DFT results

thortveitite (Sc2Si2O7) in C2/m, Pd substituting for Sc, 1 in 8
functional: PBEsol
total spin moment m_s of the cell: 1 Bohr magnetons
maximum atom-resolved spin moment: 0.574 Bohr magnetons

R-phase BFO, Lu incorporated on the Bi sublattice (LuBi), substituted fraction x = 1/8
functional: PBEsol
total spin moment m_s of the cell: 0.000 Bohr magnetons
maximum atom-resolved spin moment: 3.529 Bohr magnetons

MgBi2O6 in P42/mnm, Ir substituting for Bi, 1 in 8
functional: vdW-DF2
remark: doubtful: the moment doesn't fit the electron count, so bands are partly filled on this k-mesh
total spin moment m_s of the cell: 1.816 Bohr magnetons
maximum atom-resolved spin moment: 0.833 Bohr magnetons

Li4OsH6 in R-3c, No. 167, neutral Os on the Li site (OsLi) (6-fold site), supercell size: 44 atoms
functional: MGGAC
total spin moment m_s of the cell: 0.999 Bohr magnetons
maximum atom-resolved spin moment: 0.595 Bohr magnetons

SnGe11Si2 in Cm, neutral Si vacancy (site 1 of 2), 42-atom cell
functional: PBEsol
remark: doubtful: the moment doesn't fit the electron count, so bands are partly filled on this k-mesh
total spin moment m_s of the cell: 0.601 Bohr magnetons
maximum atom-resolved spin moment: 0.066 Bohr magnetons

Cs2SrMgBi2 in P-4m2, No. 115, neutral Cs on the Sr site (CsSr), supercell size: 24 atoms
functional: r2SCAN+D4
total spin moment m_s of the cell: 1 Bohr magnetons
maximum atom-resolved spin moment: 0.150 Bohr magnetons

NaLiSn2Br6 in R3, neutral Na-on-Sn antisite (site 1 of 2), 30-atom cell
functional: HSE06
remark: doubtful
total spin moment m_s of the cell: 0.500 Bohr magnetons
maximum atom-resolved spin moment: 0.158 Bohr magnetons

Sc4GeO8 in C2/m, No. 12, neutral Sc vacancy (VSc) (4-fold site), supercell size: 26 atoms
functional: PBEsol
remark: doubtful
total spin moment m_s of the cell: 1 Bohr magnetons
maximum atom-resolved spin moment: 0.778 Bohr magnetons